cubic iron(II,III) oxide (100)/cubic ruthenium disulfide (100) stack; r²SCAN+rVV10 with HSE06 band edges (remark: this method failed a lab check: a barrier's change between two metals on one substrate); electron barrier: 0.00 eV; hole barrier: 1.75 eV
delafossite PtCoO₂ (011̄2)/chalcopyrite silver gallium telluride (101) stack; r²SCAN+rVV10 with HSE06 band edges (remark: this method failed a lab check: a barrier's change between two metals on one substrate); electron barrier: 0.58 eV; hole barrier: 0.48 eV
6H-SiC (0001)/scandium diboride interface; r²SCAN with HSE06 band edges (remark: this method failed its lab check); electron barrier: 0.97 eV; hole barrier: 1.94 eV
beryllium telluride (001)/TaPt₂ interface; r²SCAN with HSE06 band edges (remark: this method failed its lab check); electron barrier: 2.09 eV; hole barrier: 0.32 eV
6H-SiC (0001)/SrVO₃ interface; r²SCAN with HSE06 band edges (remark: this method failed its lab check); electron barrier: -0.60 eV; hole barrier: 3.51 eV
rhenium (0001)/monolayer tungsten diselenide contact; r²SCAN+rVV10 with HSE06 band edges (remark: this method failed a lab check: a barrier's change between two contacts, against spectra); electron barrier: 0.689 eV; hole barrier: 1.061 eV
Pt3Sn on ZnO(000-1); r²SCAN with HSE06 band edges (remark: this method failed its lab check); electron barrier: -0.25 eV; hole barrier: 2.75 eV
film of In₀.₆Ti₀.₄O₁.₇ on gallium nitride; r²SCAN with hybrid band edges (remark: a learned potential made the glass; this method failed a lab check: barrier for electrons); electron barrier: -0.114 eV
R-3m PtCoO2(01-12) on I-42d ZnGeP2(101); r²SCAN+rVV10 with HSE06 band edges (remark: this method failed a lab check: a barrier's change between two metals on one substrate); electron barrier: 1.30 eV; hole barrier: 0.56 eV
Bi(0001) on SrHfO3(001) (orthorhombic perovskite structure); r²SCAN+rVV10 with HSE06 band edges; electron barrier: 2.45 eV
rhodium (111)/hafnium oxide (100) (polar orthorhombic hafnia structure) interface; r²SCAN+rVV10 with HSE06 band edges; electron barrier: 2.46 eV
O-terminated diamond (110)/TaPd₃ interface; r²SCAN with HSE06 band edges (remark: this method failed its lab check); electron barrier: 3.19 eV; hole barrier: 2.11 eV
amorphous Al2O3 on InGaAs2; r²SCAN with hybrid band edges (remark: a learned potential made the glass; this method failed its lab check); electron barrier: 3.103 eV; hole barrier: 3.626 eV
silicon (100)/Lu₅Si₃ interface, with Sb segregated at the interface; r²SCAN with HSE06 band edges (remark: this method failed its lab check); electron barrier: 0.21 eV; hole barrier: 0.91 eV
Lu5Si3 on Si(001), with segregated Be; r²SCAN with HSE06 band edges (remark: this method failed its lab check); electron barrier: 0.27 eV; hole barrier: 0.85 eV
InGaP₂ (001)/LaCu₂ interface; r²SCAN with HSE06 band edges (remark: this method failed its lab check); electron barrier: 0.51 eV; hole barrier: 1.22 eV
α-Ga₂O₃ (0001)/erbium arsenide interface; r²SCAN with HSE06 band edges (remark: this method failed its lab check; 4f levels left out); electron barrier: 0.88 eV; hole barrier: 3.74 eV
6H-SiC (0001̄)/NbCr₂ interface; r²SCAN with HSE06 band edges (remark: this method failed its lab check); electron barrier: 1.09 eV; hole barrier: 1.82 eV
cubic ruthenium aluminide (110)/orthorhombic lanthanum yttrium oxide (100) stack; r²SCAN+rVV10 with HSE06 band edges (remark: this method failed a lab check: a barrier's change between two metals on one substrate); electron barrier: 2.49 eV; hole barrier: 3.87 eV
film of Hf₀.₈Al₀.₂O₁.₉ on germanium; r²SCAN with hybrid band edges (remark: a learned potential made the glass; this method failed its lab check); electron barrier: 2.818 eV; hole barrier: 2.953 eV
iron (110)/strontium fluoride (111) (fluorite structure) interface; r²SCAN+rVV10 with HSE06 band edges; electron barrier: 3.12 eV
orthorhombic platinum silicide (101)/cubic lutetium oxide (110) stack; r²SCAN+rVV10 with HSE06 band edges (remark: this method failed a lab check: a barrier's change between two metals on one substrate); electron barrier: 2.82 eV; hole barrier: 2.90 eV
Ibam Ti6Ge5(011) on P4mm PbTiO3(210); r²SCAN+rVV10 with HSE06 band edges (remark: this method failed a lab check: a barrier's change between two metals on one substrate); electron barrier: 0.48 eV; hole barrier: 2.37 eV
ScGe on InGaAs2(110); r²SCAN with HSE06 band edges (remark: this method failed its lab check); electron barrier: -0.18 eV; hole barrier: 0.70 eV